Computed values

[RPBE on rescaled r²SCAN geometries] Pt [Fm-3m, #225], S–vacancy complex, S next to 8 Pt, including the vacancy's formation, S taken from H2S with release of H2 (remark: not checked against measurements; run without spin, though r2SCAN would give the crystal moments): solution energy E_sol excluding zero-point energy = 1.46 eV, ΔE_sol (with r2SCAN ZPE correction) = 1.38 eV
[PBEsol on rescaled r²SCAN geometries] Pt2Si [I4/mmm], free-standing 0.81 nm thick (112) film, 4 atomic layers, 300 K, current along [11-1] (remark: not checked against measurements): ballistic conductance per unit width at E − EF = -0.2 eV = 8.37 G₀/nm, ballistic conductance per unit width at E − EF = -0.1 eV = 8.91 G₀/nm, ballistic conductance per unit width at E − EF = +0.1 eV = 8.84 G₀/nm, ballistic conductance per unit width at E − EF = +0.2 eV = 9.09 G₀/nm
[r²SCAN on r²SCAN+rVV10 geometries] adsorbate-free Cu (111) facet, surface Cu atom (bonded to 9 Cu, and to Cl and Mo of the adsorbate; 0.2 Å above the adsorbate-free surface's top heavy atom; one of 2 alike) beside the adsorbed product of the step MoCl4* → MoCl3* + Cl* (earlier: MoCl5 dissociates at its bond to Cl), coverage 1.14 per nm² (remark: the product may have lower forms): ground-state Bader charge of Cu = 0.12 e, atoms-in-molecules (AIM) charge on Cu with the core vacancy present and its charge counted = 0.62 e
[r²SCAN on HSE06 geometries] HfZrO₄ [Pc, #7], nearest-neighbor Y_Hf–Ti_Hf pair, polar orthorhombic phase, Hf and Zr in alternate (001) planes, charge 0, spin 1/2, about C1 symmetry, nucleus: Zr with 7 O at 2.03 to 2.29 Å, 2.27 Å from the atom with the most spin (remark: a lower, rearranged state exists): site spin magnetisation (Voronoi-cell integration) = -0.006 electrons